{"formula": "MgIn", "sg": "R-3m", "xc": "GGA-PBEsol", "N(E) within ~0.2 eV of EF [states/eV per atom]": 0.380, "average Fermi velocity [10⁵ m/s]": 12.01, "orientationally averaged unscreened plasma frequency [eV]": 8.503, "ħω_p,ab [eV]": 9.004, "Drude plasma energy ħω_p along the c axis [eV]": 7.399, "ρ0λ averaged over transport directions [10⁻¹⁶ Ω m²]": 9.221}
{"formula": "cubic perovskite SrNbO3", "sg": "Pm-3m", "case": "+2.4% uniaxial strain along [111]", "xc": "SCAN", "remark": "doubtful", "N(E) within ~0.2 eV of EF [states/eV per atom]": 0.241}
{"formula": "Fe6PtPd", "sg": "P4/mmm", "xc": "GGA-PBEsol", "N(E) within ~0.2 eV of EF [states/eV per atom]": 1.133, "spin polarization around the Fermi energy [%]": -51.84, "largest local spin magnetic moment μ_spin [μB]": 2.656}
{"formula": "Ni2PClBr2", "case": "sheet", "xc": "GGA-PBEsol", "N(E) within ~0.2 eV of EF [states/eV per atom]": 0.409, "spin polarization around the Fermi energy [%]": -5.17, "largest local spin magnetic moment μ_spin [μB]": 0.750}
{"formula": "B2 ScAg", "sg": "Pm-3m", "xc": "DFT-LDA", "N(E) within ~0.2 eV of EF [states/eV per atom]": 0.856, "average Fermi velocity [10⁵ m/s]": 4.339, "isotropic shear modulus μ (Hill approximation) [GPa]": 35.27, "modulus of elasticity (Hill average) [GPa]": 94.91, "stiffness matrix element C11 [GPa]": 129.6, "stiffness matrix element C12 [GPa]": 88.88}
{"formula": "MnCo3PbGa3", "sg": "R3", "case": "(0001)-plane biaxial strain: -1%", "xc": "PW91", "remark": "doubtful", "N(E) within ~0.2 eV of EF [states/eV per atom]": 0.418, "spin polarization around the Fermi energy [%]": -13.86}
{"formula": "Co2PtNi", "sg": "Cmmm", "xc": "GGA-PBE", "N(E) within ~0.2 eV of EF [states/eV per atom]": 1.121, "average Fermi velocity [10⁵ m/s]": 3.123, "spin polarization around the Fermi energy [%]": -71.27, "largest local spin magnetic moment μ_spin [μB]": 1.751, "orientationally averaged unscreened plasma frequency [eV]": 6.148, "ρ0λ averaged over transport directions [10⁻¹⁶ Ω m²]": 6.555}
{"formula": "HfWN2", "sg": "P-6m2", "case": "(0001)-plane biaxial strain: -1.2%", "xc": "PW91", "N(E) within ~0.2 eV of EF [states/eV per atom]": 0.230, "average Fermi velocity [10⁵ m/s]": 2.816}
{"formula": "Mn2AlP2", "sg": "Cmmm", "xc": "GGA-PBE", "N(E) within ~0.2 eV of EF [states/eV per atom]": 0.705, "largest local spin magnetic moment μ_spin [μB]": 2.062}
{"formula": "TaNbC2", "sg": "P-6m2", "xc": "rev-vdW-DF2", "N(E) within ~0.2 eV of EF [states/eV per atom]": 0.815, "average Fermi velocity [10⁵ m/s]": 3.402}
{"formula": "Pd", "sg": "Fm-3m", "case": "-2% biaxial strain in the (001) plane", "xc": "LAK", "N(E) within ~0.2 eV of EF [states/eV per atom]": 2.118, "average Fermi velocity [10⁵ m/s]": 2.698, "total energy per atom referenced to zero strain [meV atom⁻¹]": 3.378, "avg. in-plane stress (+ = tension) [GPa]": -1.714}
{"formula": "D019 Ti3Ga", "xc": "DFT-LDA", "remark": "doubtful", "N(E) within ~0.2 eV of EF [states/eV per atom]": 0.735}
{"formula": "TiTaRu2", "sg": "Fm-3m", "xc": "r²SCAN", "remark": "doubtful", "N(E) within ~0.2 eV of EF [states/eV per atom]": 0.751}
{"formula": "NbSnO4", "sg": "Cmmm", "case": "pressurized to 3 GPa", "xc": "GGA-PBEsol", "N(E) within ~0.2 eV of EF [states/eV per atom]": 0.262}
{"formula": "CrMoN2", "sg": "P-3m1", "case": "+2.4% biaxial strain in the (0001) plane", "xc": "WC", "remark": "doubtful", "N(E) within ~0.2 eV of EF [states/eV per atom]": 0.721, "average Fermi velocity [10⁵ m/s]": 4.038}
{"formula": "K2TeBrF6", "sg": "Fm-3m", "xc": "r²SCAN", "N(E) within ~0.2 eV of EF [states/eV per atom]": 0.382}
{"formula": "NbWTe4", "sg": "P-6m2", "xc": "DFT-LDA", "N(E) within ~0.2 eV of EF [states/eV per atom]": 0.576}
{"formula": "FeBC", "sg": "P6_3mc", "case": "in the OsBC lattice", "xc": "LAK", "N(E) within ~0.2 eV of EF [states/eV per atom]": 0.142, "spin polarization around the Fermi energy [%]": -85.60, "largest local spin magnetic moment μ_spin [μB]": 3.085}
{"formula": "VSnTe4", "case": "sheet", "xc": "vdW-DF-cx", "remark": "doubtful", "N(E) within ~0.2 eV of EF [states/eV per atom]": 0.458}
{"formula": "HfTiW2Si4", "sg": "Pm", "xc": "GGA-PBE", "N(E) within ~0.2 eV of EF [states/eV per atom]": 0.337}
{"formula": "TaNb3N4", "sg": "P-6m2", "xc": "GGA-PBE", "N(E) within ~0.2 eV of EF [states/eV per atom]": 0.094}
{"formula": "LiSi", "sg": "Immm", "xc": "GGA-PBE", "N(E) within ~0.2 eV of EF [states/eV per atom]": 0.183, "average Fermi velocity [10⁵ m/s]": 6.176}
{"formula": "NbMoN2", "sg": "P-3m1", "case": "pressurized to 15 GPa", "xc": "GGA-PBEsol", "N(E) within ~0.2 eV of EF [states/eV per atom]": 0.373, "average Fermi velocity [10⁵ m/s]": 6.401}
{"formula": "RhPt2Pd2Au3", "sg": "P2/m", "xc": "DFT-LDA", "N(E) within ~0.2 eV of EF [states/eV per atom]": 1.327}
{"formula": "TiMoSi2", "sg": "P21/m", "case": "-3.6% uniaxial strain along [001]", "xc": "DFT-LDA", "N(E) within ~0.2 eV of EF [states/eV per atom]": 0.438}
{"formula": "IrCo2Ni", "sg": "P4/mmm", "case": "pressurized to 8 GPa", "xc": "GGA-PBEsol", "N(E) within ~0.2 eV of EF [states/eV per atom]": 1.458, "average Fermi velocity [10⁵ m/s]": 2.659, "spin polarization around the Fermi energy [%]": -34.51, "largest local spin magnetic moment μ_spin [μB]": 1.582}
{"formula": "TiVO4", "sg": "I-4m2", "case": "+3.6% (001) biaxial strain, out-of-plane dimension fixed", "xc": "GGA-PBE", "N(E) within ~0.2 eV of EF [states/eV per atom]": 0.610, "spin polarization around the Fermi energy [%]": 98.51, "largest local spin magnetic moment μ_spin [μB]": 1.004, "total energy per atom referenced to zero strain [meV atom⁻¹]": 37.52, "avg. in-plane stress (+ = tension) [GPa]": 13.58}
{"formula": "MnAl", "sg": "Pm-3m", "case": "on the lattice of MnPt", "xc": "r2SCAN+rVV10", "remark": "doubtful", "N(E) within ~0.2 eV of EF [states/eV per atom]": 0.493, "average Fermi velocity [10⁵ m/s]": 5.385, "spin polarization around the Fermi energy [%]": -47.38}
{"formula": "Co2GaAl", "sg": "P4/mmm", "case": "+0.8% biaxial strain in the (100) plane", "xc": "WC", "N(E) within ~0.2 eV of EF [states/eV per atom]": 0.545, "average Fermi velocity [10⁵ m/s]": 2.535}
{"formula": "MgGaB2C2", "sg": "Pmm2", "xc": "DFT-LDA", "N(E) within ~0.2 eV of EF [states/eV per atom]": 0.174}
{"formula": "HfTa2Si6", "sg": "C222", "case": "(010)-plane biaxial strain: +1.6%", "xc": "SCAN", "N(E) within ~0.2 eV of EF [states/eV per atom]": 0.213}
{"formula": "indium monoantimonide", "sg": "P4/nmm", "case": "in the InBi lattice", "xc": "DFT-LDA", "remark": "doubtful", "N(E) within ~0.2 eV of EF [states/eV per atom]": 0.345}